r2SCAN meta-GGA predicts that V_Se⁰ (site 1 of 3) in rhombohedral SrY₄Se₅ (R3̄m, rhombohedral) (supercell size: 30 atoms) has a density of states within about 0.4 eV of the Fermi energy of 0.431 states/eV per atom. r2SCAN meta-GGA gives V_Cr⁰ in tetragonal CrPt₃ (I4/mmm, tetragonal) (supercell size: 32 atoms) a density of states within about 0.4 eV of the Fermi energy of 1.033 states/eV per atom, a spin polarization P close to the Fermi level of 3.53 %, a total spin moment per cell of 3.239 Bohr magnetons and a maximum local spin moment of 3.118 Bohr magnetons. HSE03 predicts that V_Ir⁰ in tetragonal CrIr₂Zn (P4/mmm, tetragonal) (supercell size: 32 atoms) has a density of states within about 0.4 eV of the Fermi energy of 0.535 states/eV per atom. DFT-LDA gives Bi_P in orthorhombic Ca₅SbP₂ (Fmmm, orthorhombic) (sublattice concentration 1/8) a density of states within about 0.4 eV of the Fermi energy of 0.294 states/eV per atom. r2SCAN+SOC gives Sc_Cu⁰ in tetragonal Sc₂PdCu (P4/mmm, tetragonal) (supercell size: 32 atoms) a density of states within about 0.4 eV of the Fermi energy of 0.737 states/eV per atom. r2SCAN meta-GGA gives Mg6Sc6ZrTi2 (Fmmm) a density of states within about 0.4 eV of the Fermi energy of 0.833 states/eV per atom and an E_mix (ref. Mg₂Sc₂Zr and Mg₂Sc₂Ti, both I4/mmm) of 4.020 meV/atom. HSE12s predicts that Mo substituting for Ge in Ni2Ge (P63/mmc) (1 in 12) has a density of states within about 0.4 eV of the Fermi energy of 0.360 states/eV per atom. r2SCAN meta-GGA predicts that a neutral Ag vacancy (next to 6 Ag, 4 Au and 2 Pt) in PtAuAg2 (Pmm2) (32-atom cell) has a density of states within about 0.4 eV of the Fermi energy of 0.359 states/eV per atom. HSEsol gives Hᵢ⁰ in hexagonal IrCo₆Ni (P6̄m2, hexagonal) (supercell size: 24 atoms) (remark: doubtful: the run may have ended in a false, metastable or unconverged electronic or spin state) a density of states within about 0.4 eV of the Fermi energy of 0.280 states/eV per atom, a spin polarization P close to the Fermi level of -28.90 %, a total spin moment per cell of 40.08 Bohr magnetons and a maximum local spin moment of 2.131 Bohr magnetons. DFT-LDA predicts that hexagonal La₆CoZn₂ (P6̄2m, hexagonal) has a density of states within about 0.4 eV of the Fermi energy of 1.185 states/eV per atom. TM predicts that a neutral Ag vacancy (site 2 of 2) in MgAg6Bi (P-6m2) (24-atom cell) has a density of states within about 0.4 eV of the Fermi energy of 0.339 states/eV per atom. r2SCAN meta-GGA gives S substituting for Se in TaNbSe8 (P422) (12.5% S) a density of states within about 0.4 eV of the Fermi energy of 0.250 states/eV per atom. r2SCAN-L predicts that V_N⁰ in tetragonal TiCrN (P4/nmm, tetragonal) (supercell size: 24 atoms) has a density of states within about 0.4 eV of the Fermi energy of 0.565 states/eV per atom. DFT (PBEsol) predicts that triclinic Ca₅Li (P1̄, triclinic) (remark: doubtful) has a density of states within about 0.4 eV of the Fermi energy of 1.189 states/eV per atom. SG4 predicts that H substituting for O in La3SnO2 (I4/mmm) (1 in 10) has a density of states within about 0.4 eV of the Fermi energy of 0.504 states/eV per atom. DFT (PBEsol) gives monoclinic Nb₂Rh₅Pt₅ (C2/m, monoclinic) a density of states within about 0.4 eV of the Fermi energy of 0.861 states/eV per atom, a Voigt–Reuss–Hill shear modulus of 137.9 GPa, a VRH Young's modulus of 355.7 GPa, a VRH Poisson's ratio of 0.289, an aggregate compressional wave velocity VP of 5.419 km s⁻¹ and a S-wave velocity of the polycrystalline material of 2.950 km s⁻¹.